When interstitial hydrogen close to the interface of amorphous Al2O3 with the (001) face of In2O3 in the bixbyite structure (2.6 Å from interface 2 on the bixbyite In2O3 side, q = +1: bonded to 1 O, q = -1: bonded to 1 In) is calculated with TASK (remark: one site in one model; one charge is only metastable; the same calculation in HSE06 missed its lab check), the (+1/0) charge-transition level measured from the valence-band top of bixbyite In2O3 is 4.92 eV and the (+1/-1) charge-transition level measured from the valence-band top of bixbyite In2O3 is 3.28 eV.